Relaxed structures from a DFT study of Be on In's site at the In core of the Lomer edge dislocation in InP (F-43m)

They can include metastable forms and reference structures, such as a clean host or a free molecule. Learned potentials proposed many of the starting structures, and made any amorphous part.

The defect in the dipole's cell (BeIn279P280, net moment 1 μB), relaxed in r2SCAN:
560
Lattice="20.6708 -20.9767 -2.0937 20.6722 20.9767 2.0832 0 0 16.707" pbc="T T T"
In 20.704 -18.761 -0.005
P 22.861 -17.257 -0.005
P 18.729 -17.209 -0.005
In 21.261 -12.772 -0.004
In 25.396 -12.8 -0.005
In 17.208 -12.647 -0.003
In 13.132 -12.447 -0.003
P 23.347 -11.261 -0.004
P 27.549 -11.338 -0.004
P 19.282 -11.201 -0.003
P 11.022 -11.094 0.002
P 15.232 -11.098 -0.002
In 8.951 -6.927 0
In 13.127 -6.899 -0.012
In 17.187 -6.819 -0.009
In 21.204 -6.74 -0.005
In 25.356 -6.731 -0.007
In 33.807 -6.65 -0.008
In 29.583 -6.647 -0.008
P 11.03 -5.556 0.014
P 6.943 -5.427 -0.005
P 15.127 -5.386 -0.04
P 19.132 -5.23 -0.004
P 23.239 -5.223 -0.006
P 27.416 -5.172 -0.008
P 35.976 -5.175 -0.009
P 31.696 -5.058 -0.008
In 9.68 -1.188 0.026
In 12.419 -1.196 0.019
In 1.571 -0.764 0.001
In 5.731 -0.838 0.005
In 20.481 -0.779 -0.015
In 24.683 -0.734 -0.008
In 38.703 -0.734 -0.009
In 28.964 -0.645 -0.008
In 34.42 -0.645 -0.009
P 16.789 -2.257 2.037
P 20.233 -20.208 2.083
In 23.124 -15.781 2.083
In 19.003 -15.742 2.084
P 25.281 -14.31 2.083
P 21.11 -14.248 2.084
P 17.117 -14.081 2.085
In 23.361 -9.756 2.083
In 27.544 -9.787 2.081
In 11.034 -9.677 2.082
In 15.222 -9.692 2.086
In 19.292 -9.747 2.082
P 8.92 -8.328 2.089
P 13.135 -8.306 2.08
P 17.268 -8.243 2.081
P 21.312 -8.216 2.085
P 25.448 -8.25 2.082
P 29.622 -8.201 2.081
In 11.026 -4.125 2.088
In 7.067 -4.01 2.087
In 14.997 -4.006 2.076
In 18.889 -3.757 2.076
In 23.013 -3.738 2.082
In 27.26 -3.66 2.081
In 36.127 -3.662 2.079
In 31.693 -3.507 2.08
P 9.078 -2.572 2.085
P 12.976 -2.58 2.087
P 5.257 -2.276 2.088
P 20.881 -2.223 2.082
P 25.045 -2.206 2.081
P 38.343 -2.206 2.079
P 29.364 -2.114 2.081
P 34.025 -2.114 2.079
In 8.515 2.021 2.09
In 13.561 1.993 2.069
In 4.215 2.187 2.09
In 17.829 2.166 2.079
In 22.008 2.206 2.08
In 26.102 2.251 2.082
In 37.284 2.252 2.079
In 29.916 2.76 2.081
In 33.469 2.76 2.08
P 11.024 3.211 2.084
P 6.461 3.615 2.087
P 15.59 3.61 2.082
P 19.851 3.706 2.08
P 23.983 3.762 2.082
P 27.809 4.073 2.082
P 35.577 4.073 2.08
P 31.693 4.474 2.081
In 8.939 8.024 2.093
In 13.101 8.01 2.085
In 17.32 8.162 2.08
In 21.446 8.184 2.075
In 25.503 8.324 2.081
In 29.584 8.53 2.083
P 11.024 9.611 2.087
P 15.164 9.626 2.084
P 19.368 9.707 2.082
P 23.425 9.764 2.078
P 27.48 9.875 2.082
In 25.534 14.146 2.08
In 17.363 14.239 2.084
In 21.52 14.234 2.083
P 19.485 15.751 2.083
P 23.597 15.751 2.082
In 20.705 -18.762 4.171
P 22.861 -17.258 4.171
P 18.729 -17.21 4.172
In 21.258 -12.768 4.171
In 25.395 -12.8 4.17
In 17.208 -12.645 4.173
In 13.13 -12.444 4.174
P 23.345 -11.26 4.171
P 27.549 -11.338 4.167
P 19.278 -11.195 4.172
P 11.028 -11.08 4.174
P 15.232 -11.097 4.173
In 8.952 -6.916 4.175
In 13.104 -6.905 4.173
In 17.19 -6.825 4.173
In 21.195 -6.731 4.171
In 25.354 -6.731 4.17
In 33.806 -6.651 4.168
In 29.582 -6.647 4.169
P 11.023 -5.536 4.174
P 6.935 -5.431 4.174
P 15.118 -5.417 4.173
P 19.121 -5.215 4.172
P 23.236 -5.222 4.171
P 27.414 -5.172 4.169
P 35.975 -5.175 4.168
P 31.695 -5.058 4.169
In 9.661 -1.218 4.174
In 12.401 -1.223 4.174
In 16.327 -0.857 4.173
In 1.571 -0.765 4.176
In 5.731 -0.839 4.176
In 20.479 -0.771 4.172
In 24.685 -0.736 4.17
In 38.703 -0.734 4.167
In 28.966 -0.646 4.169
In 34.42 -0.646 4.168
P 7.941 0.622 4.175
P 14.117 0.615 4.173
P 3.756 0.739 4.176
P 18.293 0.729 4.172
P 22.485 0.766 4.171
P 26.7 0.829 4.17
P 36.689 0.829 4.167
P 30.577 1.377 4.169
P 32.81 1.378 4.168
In 11.025 4.802 4.174
In 6.657 5.11 4.176
In 15.392 5.097 4.173
In 19.589 5.18 4.172
In 23.71 5.226 4.171
In 27.697 5.509 4.171
In 35.69 5.508 4.169
In 31.693 5.828 4.169
P 8.922 6.449 4.175
P 13.126 6.443 4.174
P 17.436 6.659 4.173
P 21.602 6.719 4.172
P 25.594 6.892 4.17
P 29.589 7.14 4.173
P 33.798 7.137 4.17
In 11.024 11.174 4.174
In 15.171 11.176 4.173
In 19.354 11.209 4.172
In 23.417 11.212 4.169
In 27.495 11.278 4.171
P 17.269 12.718 4.172
P 25.443 12.72 4.168
P 13.098 12.772 4.173
P 21.404 12.754 4.171
In 19.703 17.237 4.172
In 23.821 17.213 4.172
P 21.837 18.757 4.171
P 20.233 -20.209 6.26
In 23.121 -15.781 6.258
In 19.001 -15.743 6.26
P 25.277 -14.31 6.258
P 21.108 -14.248 6.258
P 17.116 -14.081 6.26
In 23.361 -9.755 6.257
In 27.545 -9.789 6.256
In 11.034 -9.677 6.266
In 15.222 -9.691 6.26
In 19.292 -9.747 6.262
P 8.921 -8.327 6.26
P 13.135 -8.306 6.267
P 25.449 -8.251 6.258
P 17.268 -8.243 6.265
P 21.312 -8.215 6.257
P 29.622 -8.202 6.257
In 11.026 -4.125 6.26
In 7.067 -4.01 6.262
In 14.997 -4.006 6.271
In 18.889 -3.757 6.267
In 23.013 -3.738 6.26
In 27.26 -3.66 6.258
In 36.127 -3.662 6.256
In 31.693 -3.508 6.257
P 9.078 -2.572 6.263
P 12.976 -2.581 6.261
P 5.257 -2.276 6.263
P 16.789 -2.257 6.308
P 20.881 -2.223 6.261
P 25.045 -2.206 6.26
P 38.343 -2.207 6.255
P 29.364 -2.114 6.258
P 34.025 -2.115 6.256
In 8.515 2.021 6.26
In 13.561 1.993 6.277
In 4.215 2.186 6.263
In 17.829 2.166 6.265
In 22.008 2.206 6.262
In 26.101 2.25 6.26
In 37.284 2.252 6.255
In 29.916 2.76 6.257
In 33.469 2.76 6.257
P 11.024 3.211 6.265
P 6.462 3.614 6.263
P 15.59 3.61 6.264
P 19.851 3.706 6.264
P 23.983 3.762 6.261
P 27.808 4.071 6.258
P 35.577 4.071 6.257
P 31.693 4.473 6.257
In 8.938 8.024 6.256
In 13.101 8.01 6.262
In 17.32 8.162 6.265
In 21.447 8.186 6.268
In 25.504 8.324 6.26
In 29.591 8.539 6.258
P 11.023 9.611 6.261
P 15.164 9.627 6.262
P 19.369 9.708 6.263
P 23.427 9.766 6.262
P 27.48 9.874 6.259
In 25.529 14.144 6.257
In 17.361 14.238 6.261
In 21.516 14.233 6.26
P 23.592 15.748 6.259
P 19.481 15.75 6.26
In 20.703 -18.762 8.347
P 22.858 -17.257 8.348
P 18.728 -17.21 8.348
In 21.26 -12.771 8.347
In 25.394 -12.799 8.345
In 17.207 -12.646 8.348
In 13.131 -12.447 8.349
P 23.345 -11.26 8.345
P 27.547 -11.337 8.345
P 19.281 -11.2 8.347
P 11.022 -11.094 8.346
P 15.231 -11.098 8.347
In 8.951 -6.926 8.349
In 21.205 -6.74 8.348
In 25.357 -6.732 8.347
In 33.806 -6.651 8.345
In 29.583 -6.648 8.346
P 11.03 -5.556 8.334
P 19.132 -5.229 8.348
P 23.239 -5.224 8.348
P 27.416 -5.172 8.347
P 35.976 -5.175 8.345
P 31.696 -5.058 8.346
In 9.68 -1.188 8.322
In 12.419 -1.196 8.33
In 5.731 -0.838 8.346
In 24.683 -0.735 8.349
In 38.703 -0.734 8.343
In 28.964 -0.646 8.347
In 34.42 -0.646 8.345
P 26.698 0.829 8.348
P 36.689 0.829 8.344
P 30.575 1.377 8.346
P 32.809 1.377 8.346
In 11.001 4.835 8.333
In 27.693 5.508 8.345
In 35.689 5.508 8.344
In 31.691 5.828 8.345
P 13.122 6.445 8.349
P 8.905 6.467 8.344
P 25.59 6.89 8.348
P 29.586 7.138 8.343
P 33.796 7.137 8.344
In 11.022 11.173 8.35
In 23.42 11.219 8.349
In 27.496 11.279 8.346
P 25.446 12.725 8.349
P 21.403 12.756 8.349
In 19.703 17.237 8.348
In 23.821 17.213 8.347
P 21.838 18.757 8.348
In 13.128 -6.899 8.359
In 17.187 -6.819 8.354
P 6.944 -5.426 8.355
P 15.127 -5.387 8.387
In 1.572 -0.764 8.351
In 20.481 -0.779 8.358
P 7.938 0.626 8.351
P 14.127 0.638 8.392
P 3.756 0.739 8.352
P 18.305 0.733 8.355
P 22.483 0.765 8.352
In 6.652 5.109 8.351
In 15.387 5.088 8.365
In 19.571 5.153 8.373
In 23.704 5.225 8.351
P 17.43 6.654 8.354
P 21.584 6.702 8.358
In 15.168 11.176 8.351
In 19.353 11.211 8.351
P 17.266 12.719 8.35
P 13.096 12.772 8.35
In 16.349 -0.856 8.461
P 20.24 -20.209 10.437
In 23.12 -15.781 10.436
In 19.001 -15.742 10.437
P 25.274 -14.307 10.435
P 21.107 -14.247 10.436
P 17.115 -14.081 10.437
In 19.298 -9.753 10.436
In 23.365 -9.76 10.434
In 27.546 -9.79 10.435
In 11.025 -9.694 10.435
In 15.224 -9.697 10.438
P 8.921 -8.33 10.438
P 13.126 -8.328 10.432
P 17.273 -8.253 10.436
P 25.451 -8.252 10.435
P 21.318 -8.223 10.434
P 29.622 -8.202 10.434
In 11.051 -4.176 10.427
In 7.072 -4.01 10.445
In 18.898 -3.772 10.436
In 23.014 -3.739 10.437
In 27.261 -3.66 10.436
In 36.13 -3.662 10.433
In 31.694 -3.507 10.434
P 9.122 -2.595 10.396
P 12.971 -2.595 10.407
P 5.274 -2.267 10.443
P 20.886 -2.229 10.445
P 25.046 -2.207 10.436
P 38.348 -2.206 10.432
P 29.364 -2.113 10.435
P 34.027 -2.115 10.434
In 8.515 2.034 10.427
In 4.213 2.189 10.437
In 21.987 2.205 10.442
In 26.092 2.251 10.436
In 37.282 2.252 10.432
In 29.911 2.76 10.433
In 33.466 2.761 10.434
P 10.967 3.265 10.42
P 6.456 3.614 10.443
P 15.549 3.587 10.44
P 23.968 3.757 10.438
P 27.803 4.071 10.434
P 35.574 4.072 10.433
P 31.688 4.473 10.433
In 8.936 8.027 10.436
In 13.096 8.007 10.439
In 17.315 8.163 10.441
In 21.447 8.191 10.438
In 25.503 8.325 10.436
In 29.583 8.53 10.432
P 11.021 9.612 10.438
P 15.159 9.626 10.439
P 19.365 9.708 10.439
P 23.427 9.769 10.437
P 27.48 9.875 10.434
In 25.535 14.148 10.438
In 17.362 14.239 10.438
In 21.52 14.235 10.438
P 19.484 15.752 10.438
P 23.597 15.751 10.437
In 15.052 -3.965 10.496
In 13.437 2.035 10.469
In 17.771 2.093 10.487
P 19.798 3.66 10.462
P 16.852 -2.227 10.619
In 20.703 -18.761 12.526
P 22.858 -17.257 12.524
P 18.728 -17.209 12.525
In 21.261 -12.771 12.525
In 25.394 -12.799 12.525
In 17.209 -12.647 12.526
In 13.13 -12.448 12.527
P 23.346 -11.261 12.524
P 27.547 -11.337 12.525
P 19.281 -11.2 12.526
P 11.022 -11.093 12.527
P 15.232 -11.1 12.526
In 8.951 -6.931 12.528
In 13.101 -6.938 12.527
In 17.208 -6.833 12.526
In 21.211 -6.748 12.525
In 25.359 -6.733 12.524
In 33.807 -6.651 12.522
In 29.584 -6.648 12.523
P 11.028 -5.554 12.528
P 15.112 -5.454 12.527
P 6.944 -5.431 12.528
P 19.146 -5.239 12.526
P 23.242 -5.226 12.525
P 27.418 -5.173 12.523
P 35.977 -5.174 12.522
P 31.697 -5.058 12.523
In 9.591 -1.335 12.528
In 12.595 -1.274 12.528
Be 16.941 -1.218 12.527
In 1.581 -0.764 12.53
In 5.749 -0.83 12.529
In 20.431 -0.76 12.525
In 24.669 -0.736 12.524
In 38.707 -0.734 12.521
In 28.959 -0.645 12.523
In 34.421 -0.645 12.522
P 18.115 0.538 12.526
P 8.002 0.619 12.529
P 3.772 0.743 12.53
P 14.041 0.721 12.527
P 22.46 0.756 12.525
P 26.687 0.827 12.524
P 36.691 0.828 12.521
P 30.573 1.378 12.522
P 32.807 1.377 12.522
In 10.993 4.834 12.528
In 6.648 5.114 12.529
In 15.38 5.079 12.527
In 19.574 5.172 12.525
In 23.703 5.226 12.524
In 27.692 5.507 12.522
In 35.688 5.508 12.521
In 31.69 5.827 12.522
P 13.116 6.442 12.527
P 8.901 6.47 12.528
P 17.421 6.653 12.526
P 21.589 6.711 12.525
P 25.589 6.89 12.523
P 29.585 7.137 12.522
P 33.795 7.137 12.521
In 11.022 11.173 12.528
In 15.168 11.176 12.527
In 19.353 11.212 12.526
In 23.419 11.218 12.525
In 27.495 11.277 12.523
P 17.266 12.719 12.527
P 25.445 12.723 12.524
P 13.096 12.772 12.527
P 21.403 12.756 12.525
In 19.709 17.239 12.526
In 23.832 17.216 12.525
P 21.847 18.758 12.525
P 16.852 -2.227 14.433
P 20.233 -20.208 14.614
In 23.122 -15.781 14.614
In 19.002 -15.742 14.614
P 25.278 -14.309 14.612
P 21.109 -14.248 14.614
P 17.116 -14.081 14.615
In 19.298 -9.753 14.616
In 23.366 -9.76 14.615
In 27.547 -9.79 14.614
In 11.025 -9.694 14.62
In 15.225 -9.697 14.615
P 8.921 -8.33 14.618
P 13.126 -8.328 14.621
P 17.273 -8.253 14.617
P 25.451 -8.252 14.613
P 21.318 -8.223 14.616
P 29.623 -8.202 14.612
In 11.05 -4.176 14.629
In 7.071 -4.01 14.612
In 15.051 -3.965 14.557
In 18.898 -3.772 14.615
In 23.014 -3.738 14.612
In 27.261 -3.659 14.611
In 36.13 -3.661 14.61
In 31.694 -3.507 14.61
P 12.97 -2.595 14.649
P 5.273 -2.268 14.616
P 20.885 -2.228 14.605
P 25.046 -2.206 14.612
P 38.348 -2.206 14.609
P 29.364 -2.113 14.611
P 34.027 -2.114 14.61
In 8.515 2.034 14.63
In 13.436 2.036 14.584
In 17.771 2.093 14.564
In 4.213 2.189 14.622
In 21.987 2.205 14.608
In 26.092 2.25 14.612
In 37.283 2.253 14.609
In 29.911 2.76 14.611
In 33.465 2.761 14.61
P 10.967 3.265 14.635
P 6.456 3.615 14.614
P 15.548 3.587 14.613
P 19.798 3.659 14.589
P 23.968 3.757 14.611
P 27.802 4.07 14.611
P 35.574 4.072 14.61
P 31.688 4.474 14.611
In 8.937 8.027 14.62
In 13.096 8.007 14.615
In 17.315 8.163 14.612
In 21.446 8.191 14.612
In 25.503 8.324 14.612
In 29.584 8.529 14.611
P 11.022 9.612 14.617
P 15.16 9.626 14.615
P 19.365 9.708 14.613
P 23.427 9.768 14.612
P 27.48 9.874 14.612
In 25.531 14.146 14.612
In 17.363 14.24 14.615
In 21.52 14.235 14.614
P 19.485 15.753 14.614
P 23.598 15.753 14.613
P 9.121 -2.595 14.66
In 16.349 -0.856 16.591
P 7.938 0.626 16.706
P 14.127 0.639 16.662
P 3.756 0.74 16.708
P 18.305 0.733 16.696
P 22.483 0.765 16.698
P 26.698 0.83 16.7
P 36.689 0.829 16.697
P 30.576 1.378 16.699
P 32.809 1.378 16.699
In 11.001 4.835 16.723
In 6.652 5.109 16.707
In 15.387 5.088 16.688
In 19.57 5.152 16.677
In 23.704 5.225 16.698
In 27.693 5.506 16.7
In 35.689 5.508 16.698
In 31.691 5.828 16.699
P 13.122 6.445 16.706
P 8.905 6.467 16.713
P 17.43 6.654 16.699
P 21.584 6.701 16.692
P 25.59 6.89 16.7
P 29.585 7.137 16.701
P 33.796 7.137 16.699
In 11.023 11.173 16.706
In 15.169 11.176 16.703
In 19.353 11.211 16.701
In 23.419 11.217 16.7
In 27.495 11.276 16.7
P 17.267 12.719 16.703
P 25.445 12.723 16.7
P 13.097 12.772 16.704
P 21.404 12.755 16.701
In 19.709 17.238 16.702
In 23.832 17.215 16.702
P 21.847 18.758 16.702
